Within GFN1-xTB (tight binding), w-BN ([1-100] axis strained uniaxially by -2.4%) is found to have a hole mass (harmonic mean over directions) of 0.997 m_e, an energy relative to the unstrained cell of 9.566 meV/atom and a uniaxial stress, positive in tension of -21.86 GPa.
NaBaZrBiO6 (P4/nmm) (uniaxial strain ∥ [110]: -1.5%, transverse dimensions constant) was studied in DFT-PBE (remark: doubtful), where its hole mass (harmonic mean over directions) equals 1.454 m_e.
Within DFT (LDA), cubic Cs2AgBiCl6 (-1.2% (111) biaxial strain) is found to have a hole mass (harmonic mean over directions) of 0.329 m_e, an energy relative to the unstrained cell of 1.088 meV/atom and a mean in-plane stress, positive in tension of -0.500 GPa.
Within DFT-PBE, La2HfN2O2 (P-6m2) is found to have a hole mass (harmonic mean over directions) of 0.621 m_e.
ordered Mg0.125Zn0.875O (Pm) ([010] axis strained uniaxially by -0.8%) was studied in DFT-PBE, where its hole mass (harmonic mean over directions) equals 0.546 m_e, its energy relative to the unstrained cell equals 0.274 meV/atom and its uniaxial stress, positive in tension equals -0.964 GPa.
Within DFT-PBE, YLuIn2O6 (I-42m) is found to have a hole mass (harmonic mean over directions) of 0.794 m_e.
Within GFN1-xTB (tight binding), WMoS2Se2 (P3m1) (+2% uniaxial strain along [11-20], other dimensions held) is found to have a hole mass (harmonic mean over directions) of 0.644 m_e, an energy relative to the unstrained cell of 3.565 meV/atom and a uniaxial stress, positive in tension of 3.068 GPa.
ordered Cd0.75Hg0.25Se0.5Te0.5 (Pmm2) was studied in SCAN, where its hole mass (harmonic mean over directions) equals 0.105 m_e.
Se3Cl2 (P21/c) ([100] axis strained uniaxially by +1.2%) was studied in SCAN (remark: doubtful), where its hole mass (harmonic mean over directions) equals 1.476 m_e.
GeSi2N4 (Imma) (+1.6% (001) biaxial strain) was studied in GFN1-xTB (tight binding), where its hole mass (harmonic mean over directions) equals 1.428 m_e, its energy relative to the unstrained cell equals 6.237 meV/atom and its mean in-plane stress, positive in tension equals 6.418 GPa.
ordered YIn0.5Ga0.5O3 (P-6m2) was studied in SCAN, where its hole mass (harmonic mean over directions) equals 1.181 m_e.
Within DFT-PBEsol, ordered Cd0.5Zn0.5S (P3m1) is found to have a hole mass (harmonic mean over directions) of 0.381 m_e.
Within DFT-PBEsol, Mg3Zn2S5 (Immm) (-3% uniaxial strain along [010]) (remark: doubtful) is found to have a hole mass (harmonic mean over directions) of 0.674 m_e.
Within RPBE, Sr3Hf2O7 (I4/mmm) (keeping the Sr3Ti2O7 lattice) is found to have a hole mass (harmonic mean over directions) of 1.335 m_e.
CdCl2-type NiCl2 (R-3m) was studied in vdW-DF-C09, where its hole mass (harmonic mean over directions) equals 1.212 m_e and its largest spin moment on one atom equals 1.424 μB. As measured, NiCl2 (R-3m) has an ordered moment of 2.11 μB (CdCl2 type, for Ni).
SiC3 (Imm2) (+3% uniaxial strain along [100]) was studied in DFT-PBEsol, where its hole mass (harmonic mean over directions) equals 0.526 m_e, its energy relative to the unstrained cell equals 13.25 meV/atom and its uniaxial stress, positive in tension equals 17.25 GPa.
Cs3AuS (P63/mmc) was studied in DFT-r2SCAN, where its hole mass (harmonic mean over directions) equals 3.561 m_e.
Within DFT (LDA), InB2N2P (P3m1) is found to have a hole mass (harmonic mean over directions) of 0.353 m_e.
polar orthorhombic ZrO2 was studied in DFT-PBE, where its hole mass (harmonic mean over directions) equals 1.925 m_e.
Within vdW-DF-C09, CuBiO2 (Immm) is found to have a hole mass (harmonic mean over directions) of 1.353 m_e.
Within optB88-vdW, InTeI (P21/c) (keeping the AuTeI lattice) is found to have a hole mass (harmonic mean over directions) of 0.491 m_e.
PbCdS2 (P3m1) was studied in DFT-PBE, where its hole mass (harmonic mean over directions) equals 0.793 m_e.
ordered Sn0.25Ge0.75S (Pm) was studied in rev-vdW-DF2, where its hole mass (harmonic mean over directions) equals 0.434 m_e.
Within PBE+U, InGaZnO4 (R3m) (+2% biaxial strain in the (0001) plane) is found to have a hole mass (harmonic mean over directions) of 1.927 m_e.
Cs4BiTaBr12 (P-3m1) was studied in PW91, where its hole mass (harmonic mean over directions) equals 2.250 m_e.
ordered ZnSn0.5Ge0.5O3 (R3) was studied in DFT-PBE, where its hole mass (harmonic mean over directions) equals 2.446 m_e.
YScGaN3 (Imm2) (+3% (001) biaxial strain) was studied in DFT-PBEsol, where its hole mass (harmonic mean over directions) equals 0.422 m_e, its energy relative to the unstrained cell equals 25.31 meV/atom and its mean in-plane stress, positive in tension equals 11.17 GPa.
Within PW91, ordered InGa0.5Al0.5O3 (P-6m2) (shear strain of +4.5% between the [0001] and [11-20] directions) (remark: doubtful) is found to have a hole mass (harmonic mean over directions) of 1.737 m_e.
Within DFT (LDA), Cd2VAsO7 (C2/m) (shear strain of +1.8% between the [100] and [010] directions) (remark: doubtful: the k-points may have missed a band edge, or a crossing of bands) is found to have a hole mass (harmonic mean over directions) of 1.834 m_e.
Within DFT (LDA), spinel CdIn2S4 is found to have a hole mass (harmonic mean over directions) of 0.905 m_e. As measured, CdIn2S4 (Fd-3m) has a hole mass of 0.3 m_e.
Within DFT-PBEsol, ordered SrZr0.5Ti0.5O3 (I4/m) (remark: doubtful) is found to have a hole mass (harmonic mean over directions) of 1.967 m_e.
ordered AgCl0.25I0.75 (P3m1) was studied in PBE+D3, where its hole mass (harmonic mean over directions) equals 0.683 m_e.